First-principles data

r2SCAN+U predicts that monoclinic Cs2Co2O5 (#5) has a formation energy from the elements of -1.21 eV atom⁻¹.